Calculated properties

| Formula | Space group | Theory | Result |
|---|---|---|---|
| perovskite gadolinium orthogallate | - | r²SCAN | formation energy -2.94 eV/atom |
| TiWC2 | P63/mmc | r²SCAN | bulk modulus 333 GPa |